{"formula": "Mo3Mn3Si2", "sg": "R32", "xc": "r²SCAN", "Mo 4d PDOS per atom integrated over occupied states": 5.4, "normalized first moment of the occupied Mo 4d projected density of states about E_F [eV]": -2.89, "Mn 3d PDOS per atom integrated over occupied states": 5.8, "normalized first moment of the occupied Mn 3d projected density of states about E_F [eV]": -2.56, "Si 3p PDOS per atom integrated over occupied states": 3.0, "normalized first moment of the occupied Si 3p projected density of states about E_F [eV]": -4.24}
{"formula": "C₁₂H₁₆B₂Mg", "sg": "#14", "xc": "r2SCAN+rVV10", "cell volume per atom [Å^3/atom]": 9.5}
{"formula": "RbCuGa2Br8", "sg": "P-3", "xc": "r2SCAN+rVV10", "electron effective mass in the ab plane [mₑ]": 0.38, "conduction-band effective mass along c [mₑ]": 0.39}
{"formula": "LiUBrF₄", "sg": "#12", "xc": "HSE06", "calculated energy gap [eV]": 3.25}
{"formula": "SrCaPd₂As₂", "sg": "#164", "xc": "r²SCAN", "position of the reflectivity dip [nm]": 660, "reflectance R(λ_dip) [%]": 32}
{"formula": "Pt₃AgZn₂", "sg": "#123", "xc": "r²SCAN", "DOS at the Fermi level (SOC included) [per eV per atom]": 0.28}
{"formula": "NiPd₄AlAs", "sg": "#123", "xc": "r²SCAN", "average Bader volume of Ni [Å³]": 11.7, "average Bader volume of Pd [Å³]": 17.5, "average Bader volume of Al [Å³]": 6.2, "average Bader volume of As [Å³]": 15.1}
{"formula": "CoRh₄Zn₂Ge", "sg": "#123", "xc": "r²SCAN", "average Bader volume of Co [Å³]": 10.5, "average Bader volume of Rh [Å³]": 15.8, "average Bader volume of Zn [Å³]": 10.2, "average Bader volume of Ge [Å³]": 12.0}
{"formula": "Chevrel-phase SnMo₆Se₈", "experiment": "band gap 0 eV (PbMo6S8 type, a metal, no gap)", "xc": "HSE06", "calculated energy gap [eV]": 0.00}
{"formula": "TlHgVCl₄", "sg": "#11", "xc": "r2SCAN+U+rVV10", "average Bader volume of Tl [Å³]": 32.5, "average Bader volume of Hg [Å³]": 37.2, "average Bader volume of V [Å³]": 10.9, "average Bader volume of Cl [Å³]": 32.2}
{"formula": "C9H21CuIN3", "sg": "P-1", "xc": "r2SCAN+rVV10", "average Bader volume of N [Å³]": 11.8, "average Bader volume of H [Å³]": 6.7, "average Bader volume of Cu [Å³]": 15.4, "average Bader volume of C [Å³]": 8.3, "average Bader volume of I [Å³]": 47.1}
{"formula": "ZnGa7Al4", "sg": "P-1", "xc": "r²SCAN", "C11 [GPa]": 77.9, "C12 [GPa]": 60.9, "C13 [GPa]": 65.6, "C22 [GPa]": 89.9, "C23 [GPa]": 59.8, "C33 [GPa]": 86.3}
{"formula": "Tl2ReCl4F2", "sg": "C2/m", "xc": "r2SCAN+rVV10", "m_e* [mₑ]": 5.90}
{"formula": "Fe₄Co₂GeSi", "sg": "#115", "xc": "r²SCAN", "Co magnetic moment [μB]": 1.27, "Ge magnetic moment [μB]": -0.04, "Si magnetic moment [μB]": -0.07}
{"formula": "Ti3Cu2In3", "sg": "P-62m", "xc": "r²SCAN", "d ln μ/d ln V of the magnetic moment μ": 6.87, "bulk modulus B [GPa]": 108}
{"formula": "C₂₀H₂₄N₈O₆S₆", "sg": "#2", "xc": "r2SCAN+rVV10", "energy above hull (E_hull) [meV per atom]": 206, "crystal binding energy relative to isolated atoms [eV/atom]": 4.66, "ρ [g/cm³]": 1.67}
{"formula": "ErV₆Sn₆", "sg": "#191", "xc": "r²SCAN", "Sn 5p PDOS per atom integrated over occupied states": 2.9, "normalized first moment of the occupied Sn 5p projected density of states about E_F [eV]": -3.01}
{"formula": "NaLiUBr6", "sg": "P-31c", "xc": "r2SCAN+U", "average Bader volume of Na [Å³]": 10.2, "average Bader volume of Li [Å³]": 4.0, "average Bader volume of U [Å³]": 20.2, "average Bader volume of Br [Å³]": 40.9}
{"formula": "YRh₂Ge₂", "sg": "#139", "xc": "r²SCAN", "average partial charge on yttrium by Bader partitioning [e]": 1.77, "average partial charge on rhodium by Bader partitioning [e]": -0.70, "average partial charge on germanium by Bader partitioning [e]": -0.18}
{"formula": "CaPd₂Al₉", "sg": "#141", "xc": "r²SCAN", "remark": "metallic, and in good metals electrons carry most of the heat", "ratio of bulk modulus to shear modulus": 3.09, "compressional wave velocity [km s⁻¹]": 5.85, "transverse elastic wave velocity v_t [km s⁻¹]": 2.78, "mean sound speed [km s⁻¹]": 3.13, "Debye temp. [K]": 362, "κ_L,min [W m⁻¹ K⁻¹]": 0.96}
{"formula": "BaCoFeCmO₆", "sg": "#8", "xc": "r2SCAN+U", "remark": "One compound that might be among its lowest competing phases, Ba2Co3FeCm2O12 (structure by analogy, space group Amm2, with 20 atoms in its primitive cell), went uncalculated, so the energy above the hull may be too low", "energy above hull (E_hull) [meV per atom]": 65}
{"formula": "Ba₂CaBiO₆", "sg": "#225", "xc": "HSE06", "calculated energy gap [eV]": 0.00}
{"formula": "MgZr₂Au₃", "sg": "#123", "xc": "r²SCAN", "Zr 4d projected DOS at the Fermi level (states/eV per Zr atom)": 0.99, "Au 5d projected DOS at the Fermi level (states/eV per Au atom)": 0.098}
{"formula": "BaSr₃Bi₄O₁₂", "sg": "#1", "xc": "r²SCAN", "∂E_g/∂p [meV/GPa]": 4.0, "calculated band-gap deformation potential dE_g/d ln V [eV]": -0.48, "calculated rate of change of the minimum vertical gap with the natural logarithm of volume [eV]": -1.09, "bulk modulus B [GPa]": 118}
{"formula": "La₂Pd₃Al₉", "sg": "#63", "xc": "r²SCAN", "shortest Pd–Al bond length [Å]": 2.63, "shortest La–Al bond length [Å]": 3.11}
{"formula": "MgMnCm₂O₆", "sg": "#14", "xc": "r2SCAN+U", "EFG tensor eigenvalue V_zz for Mg [×10²¹ V/m²]": -0.174, "magnesium electric field gradient (EFG) asymmetry parameter": 0.64, "magnitude of the Mg quadrupole coupling constant [MHz]": 0.839, "highest-frequency Mg NQR line [MHz]": 0.236, "EFG tensor eigenvalue V_zz for Mn [×10²¹ V/m²]": 0.69, "manganese electric field gradient (EFG) asymmetry parameter": 0.45}
{"formula": "CsNaPtBi2", "sg": "Cmcm", "xc": "r2SCAN+rVV10", "electron mass parallel to the a-axis [mₑ]": 0.094, "conduction-band effective mass along c [mₑ]": 0.73, "electron effective mass along [010] [mₑ]": 5.3}
{"formula": "Cs₂Ag₂PbBr₆", "sg": "#12", "xc": "r2SCAN+rVV10", "calculated energy gap [eV]": 2.40}
{"formula": "ordered Hf₀.₇₅Ti₀.₂₅Fe", "sg": "#123", "xc": "r²SCAN", "Re(ε) at 633 nm": 10, "dielectric loss factor ε″ at 633 nm wavelength": 23}
{"formula": "Sc₄NiSi₈", "sg": "#25", "xc": "r²SCAN", "σ_abs/V for a small spherical nanoparticle in water at λ = 400–700 nm [μm²/μm³]": 13, "σ_abs/V for a small spherical nanoparticle in water at λ = 700–1350 nm [μm²/μm³]": 6.2}
{"formula": "Ti₃Mo₂Pt", "sg": "#123", "xc": "r²SCAN", "Ti 3d projected DOS at the Fermi level (states/eV per Ti atom)": 0.80, "Mo 4d projected DOS at the Fermi level (states/eV per Mo atom)": 1.04, "Pt 5d projected DOS at the Fermi level (states/eV per Pt atom)": 0.24}
{"formula": "Sc₃Pt₂Ga₄", "sg": "#12", "xc": "r²SCAN", "unscreened Drude ħω_p [eV]": 3.31, "minimum Drude plasma frequency over polarization directions [eV]": 2.98, "energy of the lowest-lying plasmon [eV]": 14.42, "solar absorptance of an opaque sample [%]": 47, "luminous transmittance of a 10 nm thick film [%]": 26, "width of the photon-energy range with hyperbolic dispersion [eV]": 0.00}